Simulation summary

potassium tantalate (#221), cubic perovskite structure, in shear on (001) along [110], other stresses relaxed / r²SCAN (remark: past the first instability in r2SCAN) / separation of the potassium–oxygen neighbours most extended by the load when sheared to 7% strain 2.894 Å / separation of the potassium–oxygen neighbours most extended by the load when sheared to 10.5% strain 2.931 Å / separation of the potassium–oxygen neighbours most extended by the load when sheared to 14% strain 2.970 Å / separation of the potassium–oxygen neighbours most extended by the load when sheared to 17.5% strain 3.010 Å / separation of the potassium–oxygen neighbours most extended by the load when sheared to 21% strain 3.052 Å / separation of the potassium–oxygen neighbours most extended by the load when sheared to 24.5% strain 3.095 Å